{"compound": "polar Pca2₁ ZrO2 containing Ca on 3.12% of cation sites together with compensating O-site vacancies on 1.56% of O sites", "system": "(111) epitaxial film, 0% biaxial strain, alloy modeled by one Zr31CaO63 SQS, polarization reversal of 32 formula units along the lowest path found without constraints", "method": "r²SCAN+rVV10", "volume per cation at the transition state [Å^3]": 33.96, "computed band gap E_g (at the transition state) [eV]": 4.32}
{"compound": "polar Pca2₁ ZrO2 containing Mg on 3.12% of cation sites together with compensating O-site vacancies on 1.56% of O sites", "system": "(111)-oriented film at -3% epitaxial strain, biaxial, one Zr31MgO63 special quasirandom structure, uniform switching in which polar layers become spacers and vice versa", "method": "r²SCAN+rVV10", "volume per cation at the transition state [Å^3]": 33.15, "computed band gap E_g (at the transition state) [eV]": 4.07}
{"compound": "HfO2:Si (Pca2₁, Si on 6.25% of cation sites)", "system": "coherent with the (001) plane of the polar phase at -3% biaxial strain, in its own most stable orientation, one SQS supercell (Hf30Si2O64)", "method": "r²SCAN+rVV10", "unit-cell volume per cation site [Å^3]": 32.65, "average in-plane normal stress, (σ_1 + σ_2)/2, tension positive [GPa]": -2.3}
{"compound": "wurtzite Al0.75Sc0.25N with Y on 8.33% of the cation sites", "system": "stress-free, one quasi-random Al32Sc12Y4N48 cell, uniform polarization reversal through the layered hexagonal structure", "method": "r²SCAN+rVV10", "volume per cation at the transition state [Å^3]": 22.49, "c/a ratio at the transition state": 1.272, "computed band gap E_g (at the transition state) [eV]": 2.04}